Simulation summary

Within DFT (LDA), ZrSn2S4Se2 (space group Cm) is found to have a lowest optical phonon at the zone centre (negative if imaginary) of 38.73 cm⁻¹.

Within hybrid DFT (HSE06), SnNbGe2 (space group Pmc2_1, No. 26) is found to have a lowest optical phonon at the zone centre (negative if imaginary) of 66.96 cm⁻¹.

In2GaP3 (space group I-4m2, No. 119) was studied in DFT (r2SCAN), where its lowest optical phonon at the zone centre (negative if imaginary) equals 66.94 cm⁻¹, its mean lattice thermal conductivity at 300 K equals 44.48 W/(m K), its lattice thermal conductivity across the c axis at 300 K equals 48.40 W/(m K) and its mean lattice thermal conductivity at 300 K with a single isotope of each element equals 45.54 W/(m K).

B5N3PAs (space group Imm2, No. 44) (sheared by +2.25% between the [001] and [100] axes) was studied in hybrid DFT (HSE06), where its lowest optical phonon at the zone centre (negative if imaginary) equals 184.2 cm⁻¹.